First-principles data

LiCuIn2Te4 [I-42m] by DFT-PBEsol -> orientationally averaged effective hole mass (harmonic average) 0.164 m_e, shear modulus (VRH average) 15.29 GPa, E_Hill 40.36 GPa, elastic stiffness constant C11 51.09 GPa, elastic stiffness constant C12 30.96 GPa